{"compound": "bare Pnma-NiSi(010) (shortest cell edge along b)", "system": "C atom (in C5H5Mg; bonded to H, 2 C and Mg; one of 5 alike) of reacted MgCp2 (split into C5H5Mg (on Ni) and C5H5 (on Ni and Si)), coverage 0.89 per nm²", "method": "RPBE ΔSCF on r²SCAN+rVV10 geometries", "remark": "its lab check passed, but had no case like this; the thin slab distorts; the surface is metastable, as it has a lower form; other products may be lower; a charge-transfer final state, so the main line may lie higher", "C 1s binding energy (referenced to the Fermi level, calibrated to one measured line) [eV]": 284.45}
{"compound": "adsorbate-free Ru (0001) facet", "system": "C atom (in C4H10NSi; bonded to 3 H and C) of reacted SiH3(NEt2) (split into C4H10NSi (on Ru) and 3 × H (on Ru)), coverage 0.99 per nm²", "method": "RPBE ΔSCF on r²SCAN+rVV10 geometries", "remark": "its lab check passed, but had no case like this; other products may be lower; the hole is probably overscreened in this small cell; a charge-transfer final state, so the main line may lie higher", "C 1s binding energy (referenced to the Fermi level, calibrated to one measured line) [eV]": 285.13}
{"compound": "gaseous 1-methoxy-2-methyl-2-propanol (Hmmp)", "system": "C atom (bonded to 3 H and C; one of 2 alike), isolated molecule", "method": "PBEsol ΔSCF on r²SCAN+rVV10 geometries", "C 1s core-electron binding energy (CEBE) relative to vacuum after calibration to a single measured line [eV]": 290.33, "C 1s chemical shift referenced to the carbon atom bonded to 4 H in the free CH4 molecule [eV]": -0.51}
{"compound": "gaseous fluorodimethylaluminium (AlMe2F)", "system": "C atom (bonded to 3 H and Al; one of 2 alike), isolated molecule", "method": "HSE06 ΔSCF on r²SCAN+rVV10 geometries", "remark": "its lab check passed, but lacked some of these elements", "C 1s core-electron binding energy (CEBE) relative to vacuum after calibration to a single measured line [eV]": 289.98, "C 1s chemical shift referenced to the carbon atom bonded to 4 H in the free CH4 molecule [eV]": -0.86}
{"compound": "α-cristobalite SiO2(101) with 2.4 OSiMe3 and 2.4 OH per nm²", "system": "surface C atom (bonded to 3 H, and to N of the adsorbate; 1.6 Å below the adsorbate-free surface's top heavy atom) beside reacted NF3 (split into CH3F2N (with CH3 from the slab, with no bond to the surface) and F (on Si)), coverage 0.61 per nm²", "method": "HSE06 ΔSCF on r²SCAN+rVV10 geometries", "remark": "its lab check passed, but had no case like this; one of several forms of this termination; other products may be lower", "C 1s binding energy (referenced to the vacuum level of the adsorbate-free surface, calibrated to one measured line) [eV]": 290.69}
{"compound": "clean (0001)-oriented α-Al2O3 surface", "system": "C atom (in C2H5; bonded to 3 H and C) of reacted GaEt3 (split into C4H10Ga (on Al and O) and C2H5 (on Al)), coverage 0.73 per nm²", "method": "HSE06 ΔSCF on r²SCAN+rVV10 geometries", "remark": "its lab check passed, but had no case like this; other products may be lower", "C 1s binding energy (referenced to the vacuum level of the adsorbate-free surface, calibrated to one measured line) [eV]": 289.13}
{"compound": "clean (100) surface of MgO", "system": "C atom (in CHO2; bonded to H and 2 O) of reacted HCOOH (split into CHO2 (on Mg) and H (on O)), coverage 0.71 per nm²", "method": "HSE06 ΔSCF on r²SCAN+rVV10 geometries", "remark": "other products may be lower; less sure, as electrons probably drifted into a level that the hole pulls down", "C 1s binding energy (referenced to the vacuum level of the adsorbate-free surface, calibrated to one measured line) [eV]": 293.10}
{"compound": "gaseous pentamethylcyclopentadiene (C5Me5H)", "system": "C atom (bonded to 3 H and C; C-C 1.49 Å; the higher in binding energy of 2 such; one of 2 alike), isolated molecule", "method": "PBEsol ΔSCF on r²SCAN+rVV10 geometries", "C 1s core-electron binding energy (CEBE) relative to vacuum after calibration to a single measured line [eV]": 290.37, "C 1s chemical shift referenced to the carbon atom bonded to 4 H in the free CH4 molecule [eV]": -0.47}
{"compound": "uncovered (100) face of Si0.5Ge0.5, reconstructed into asymmetric dimers with primitive (2×2) periodicity", "system": "C atom (bonded to 3 F and C; one of 2 alike) of intact adsorbed hexafluoroacetylacetone (enol), coverage 0.82 per nm²", "method": "r²SCAN ΔSCF on r²SCAN+rVV10 geometries", "remark": "its lab check passed, but had no case like this; one random arrangement of the alloy; less sure, as electrons probably drifted into a level that the hole pulls down", "C 1s binding energy (referenced to the vacuum level of the adsorbate-free surface, calibrated to one measured line) [eV]": 296.82}
{"compound": "(110) surface of molybdenum with a 2×1 superstructure of oxygen in threefold hollows at half-monolayer coverage", "system": "C atom (bonded to 3 H and O; C-O 1.45 Å; one of 2 alike) of intact adsorbed Hf(OMe)4, coverage 0.89 per nm²", "method": "PBEsol ΔSCF on r²SCAN+rVV10 geometries", "remark": "its lab check passed, but had no case like this", "C 1s binding energy (referenced to the Fermi level, calibrated to one measured line) [eV]": 285.73}
{"compound": "bare Si(100), with buckled dimers (p(2×2))", "system": "C atom (in CH3; bonded to 3 H, and to Si of the surface) of reacted Pt(MeCp)Me3 (split into C8H13Pt (on Si) and CH3 (on Si)), coverage 0.85 per nm²", "method": "HSE06 ΔSCF on r²SCAN+rVV10 geometries", "remark": "its lab check passed, but had no case like this; other products may be lower", "C 1s binding energy (referenced to the vacuum level of the adsorbate-free surface, calibrated to one measured line) [eV]": 289.09}
{"compound": "gaseous (diethylamino)silane (SiH3(NEt2))", "system": "C atom (bonded to 3 H and C; one of 2 alike), isolated molecule", "method": "r²SCAN ΔSCF on r²SCAN+rVV10 geometries", "C 1s core-electron binding energy (CEBE) relative to vacuum after calibration to a single measured line [eV]": 290.48, "C 1s chemical shift referenced to the carbon atom bonded to 4 H in the free CH4 molecule [eV]": -0.36, "C 1s binding-energy shift excluding final-state relaxation, relative to C coordinated to 4 H in gaseous CH4 [eV]": 0.32, "final-state relaxation contribution to the C 1s chemical shift from carbon bonded to 4 hydrogen atoms in the free CH4 molecule [eV]": -0.68}
{"compound": "ZnO(0001) (wurtzite, hydroxylated, 5.6 bridging OH/nm²)", "system": "C atom (in C6H18N3Sn; bonded to 3 H and N; one of 6 alike) of the adsorbed product of the step O-H* + Sn(NMe2)4 → O-Sn(NMe2)3* + HNMe2, coverage 0.92 per nm²", "method": "r²SCAN ΔSCF on r²SCAN+rVV10 geometries", "remark": "its lab check passed, but had no case like this; the slab has an unscreened polarization field; the slab's own field lowers the top's lines by roughly 0.2 eV against the substrate's; the product may have lower forms", "C 1s binding energy (referenced to the vacuum level of the adsorbate-free surface, calibrated to one measured line) [eV]": 288.95}
{"compound": "gaseous (N,N'-diisopropylacetamidinato)copper dimer ([Cu(iPr-amd)]2)", "system": "C atom (bonded to 3 H and C; C-C 1.51 Å; one of 2 alike), isolated molecule", "method": "r²SCAN ΔSCF on r²SCAN+rVV10 geometries", "remark": "its lab check passed, but lacked some of these elements", "C 1s core-electron binding energy (CEBE) relative to vacuum after calibration to a single measured line [eV]": 290.34, "C 1s chemical shift referenced to the carbon atom bonded to 4 H in the free CH4 molecule [eV]": -0.50, "C 1s binding-energy shift excluding final-state relaxation, relative to C coordinated to 4 H in gaseous CH4 [eV]": 0.56, "final-state relaxation contribution to the C 1s chemical shift from carbon bonded to 4 hydrogen atoms in the free CH4 molecule [eV]": -1.06}
{"compound": "clean (100) surface of TiN", "system": "C atom (in C5H5; bonded to H and 2 C; one of 3 alike) of the adsorbed product of the step RuCp2 → Ru(C5H5)* + C5H5*, coverage 0.86 per nm²", "method": "r²SCAN ΔSCF on r²SCAN+rVV10 geometries", "remark": "its lab check passed, but had no case like this; the product may have lower forms", "C 1s binding energy (referenced to the Fermi level, calibrated to one measured line) [eV]": 284.50}
{"compound": "adsorbate-free Rh (111) facet", "system": "C atom (bonded to H and 2 C, and to Rh of the surface; one of 6 alike) of intact adsorbed benzene, coverage 1.01 per nm²", "method": "r²SCAN ΔSCF on r²SCAN+rVV10 geometries", "remark": "its lab check passed, but had no case like this", "C 1s binding energy (referenced to the Fermi level, calibrated to one measured line) [eV]": 284.30}
{"compound": "adsorbate-free (111) surface of CoSi2 with Si/Co/Si as its top three atomic layers", "system": "C atom (in C4H10Ga; bonded to 2 H, C and Ga; one of 2 alike) of reacted GaEt3 (split into C4H10Ga (on Co and Si) and C2H5 (on Si)), coverage 0.91 per nm²", "method": "PBEsol ΔSCF on r²SCAN+rVV10 geometries", "remark": "its lab check passed, but had no case like this; other products may be lower", "C 1s binding energy (referenced to the Fermi level, calibrated to one measured line) [eV]": 283.10}
{"compound": "bare a-InGaZnO4", "system": "C atom (in C10H30N5Ta; bonded to 3 H and N; one of 10 alike) of reacted Ta(NMe2)5 (split into C8H24N4Ta (on Ga and O) and C2H6N (on Ga)), coverage 0.86 per nm²", "method": "PBEsol ΔSCF on r²SCAN+rVV10 geometries", "remark": "its lab check passed, but had no case like this; one small patch, and a learned potential made the glass; other products may be lower", "C 1s binding energy (referenced to the vacuum level of the adsorbate-free surface, calibrated to one measured line) [eV]": 291.10}
{"compound": "β-Si3N4(0001) termination carrying 6.0 NH2 + 6.0 NH per nm²", "system": "C atom (in C7H13HfN2; bonded to H, 2 C and Hf; one of 5 alike) of the adsorbed product of the step N-Hf(C5H5)(NMe2)2* + NH3 → N-Hf(C5H5)(NH2)(NMe2)* + HNMe2 (earlier: HfCp(NMe2)3 binds at N-H and loses NMe2 as HNMe2), coverage 0.67 per nm²", "method": "HSE06 ΔSCF on r²SCAN+rVV10 geometries", "remark": "its lab check passed, but had no case like this; the product may have lower forms", "C 1s binding energy (referenced to the vacuum level of the adsorbate-free surface, calibrated to one measured line) [eV]": 289.07}
{"compound": "gaseous tris(dimethylamino)phosphine (P(NMe2)3)", "system": "C atom (bonded to 3 H and N; one of 6 alike), isolated molecule", "method": "PBEsol ΔSCF on r²SCAN+rVV10 geometries", "C 1s core-electron binding energy (CEBE) relative to vacuum after calibration to a single measured line [eV]": 290.99, "C 1s chemical shift referenced to the carbon atom bonded to 4 H in the free CH4 molecule [eV]": 0.15}
{"compound": "bare monoclinic HfO2(-111)", "system": "C atom (bonded to 3 H and N; one of 5 alike) of intact adsorbed HfCp(NMe2)3, coverage 0.76 per nm²", "method": "HSE06 ΔSCF on r²SCAN+rVV10 geometries", "remark": "its lab check passed, but had no case like this", "C 1s binding energy (referenced to the vacuum level of the adsorbate-free surface, calibrated to one measured line) [eV]": 290.22}
{"compound": "adsorbate-free W (110) facet", "system": "C atom (in CH3; bonded to 3 H, and to 3 W of the surface) of reacted AlMe2(OiPr) (split into C4H10AlO (on W) and CH3 (on W)), coverage 0.88 per nm²", "method": "RPBE ΔSCF on r²SCAN+rVV10 geometries", "remark": "its lab check passed, but had no case like this; other products may be lower", "C 1s binding energy (referenced to the Fermi level, calibrated to one measured line) [eV]": 284.46}
{"compound": "gaseous trimethyl(trimethylphosphine)gold (AuMe3(PMe3))", "system": "C atom (bonded to 3 H and P; one of 3 alike), isolated molecule", "method": "HSE06 ΔSCF on r²SCAN+rVV10 geometries", "remark": "its lab check passed, but lacked some of these elements", "C 1s core-electron binding energy (CEBE) relative to vacuum after calibration to a single measured line [eV]": 290.85, "C 1s chemical shift referenced to the carbon atom bonded to 4 H in the free CH4 molecule [eV]": 0.01}
{"compound": "clean (110) surface of NiAl", "system": "C atom (bonded to 3 H and N; one of 4 alike) of intact adsorbed SiH2(NMe2)2, coverage 1.08 per nm²", "method": "r²SCAN ΔSCF on r²SCAN+rVV10 geometries", "remark": "its lab check passed, but had no case like this; the hole is probably overscreened in this small cell", "C 1s binding energy (referenced to the Fermi level, calibrated to one measured line) [eV]": 286.16}